Within r²SCAN+rVV10, La<sub>6</sub>SnAs<sub>2</sub>Te<sub>3</sub> in C2/m, monoclinic is found to have a lanthanum 5d density of states at the Fermi energy per eV per lanthanum atom of 0.58, a lanthanum 4f density of states at the Fermi energy per eV per lanthanum atom of 0.085, a tin 5s density of states at the Fermi energy per eV per tin atom of 0.002, a tin 5p density of states at the Fermi energy per eV per tin atom of 0.18, an arsenic 4s density of states at the Fermi energy per eV per arsenic atom of 0.002 and an arsenic 4p density of states at the Fermi energy per eV per arsenic atom of 0.057. Ag<sub>5</sub>Sb in Amm2, orthorhombic was studied in r²SCAN, where its silver 4d density of states at the Fermi energy per eV per silver atom equals 0.040, its antimony 5s density of states at the Fermi energy per eV per antimony atom equals 0.056 and its antimony 5p density of states at the Fermi energy per eV per antimony atom equals 0.45. Zr<sub>3</sub>Ni<sub>2</sub>PdZn<sub>3</sub> in P-62m, hexagonal was studied in r²SCAN, where its zirconium 4d density of states at the Fermi energy per eV per zirconium atom equals 0.97, its nickel 3d density of states at the Fermi energy per eV per nickel atom equals 0.37, its palladium 4d density of states at the Fermi energy per eV per palladium atom equals 0.16 and its zinc 3d density of states at the Fermi energy per eV per zinc atom equals 0.011. Within r²SCAN, TlCuCr4Se8 in F-43m is found to have a thallium 6s density of states at the Fermi energy per eV per thallium atom of 0.015, a thallium 6p density of states at the Fermi energy per eV per thallium atom of 0.012, a copper 3d density of states at the Fermi energy per eV per copper atom of 0.14, a chromium 3d density of states at the Fermi energy per eV per chromium atom of 0.027 and a selenium 4p density of states at the Fermi energy per eV per selenium atom of 0.076. Zr<sub>6</sub>SiTe<sub>2</sub> in P-62m, hexagonal was studied in r²SCAN, where its zirconium 4d density of states at the Fermi energy per eV per zirconium atom equals 0.97, its silicon 3p density of states at the Fermi energy per eV per silicon atom equals 0.14, its tellurium 5s density of states at the Fermi energy per eV per tellurium atom equals 0.011 and its tellurium 5p density of states at the Fermi energy per eV per tellurium atom equals 0.075. Ag<sub>3</sub>TeS in R-3, rhombohedral was studied in r²SCAN, where its silver 4d density of states at the Fermi energy per eV per silver atom equals 0.16, its tellurium 5s density of states at the Fermi energy per eV per tellurium atom equals 0.015, its tellurium 5p density of states at the Fermi energy per eV per tellurium atom equals 1.18 and its sulfur 3p density of states at the Fermi energy per eV per sulfur atom equals 0.80. SrZn<sub>3</sub>Sn<sub>3</sub> in R-3m, rhombohedral was studied in r²SCAN, where its strontium 4d density of states at the Fermi energy per eV per strontium atom equals 0.30, its zinc 3d density of states at the Fermi energy per eV per zinc atom equals 0.008, its tin 5s density of states at the Fermi energy per eV per tin atom equals 0.058 and its tin 5p density of states at the Fermi energy per eV per tin atom equals 0.48. ordered Hf<sub>0.5</sub>Zr<sub>0.5</sub>Pd<sub>3</sub> in P6<sub>3</sub>/mmc, hexagonal was studied in r²SCAN, where its hafnium 5d density of states at the Fermi energy per eV per hafnium atom equals 0.23, its zirconium 4d density of states at the Fermi energy per eV per zirconium atom equals 0.22 and its palladium 4d density of states at the Fermi energy per eV per palladium atom equals 0.067.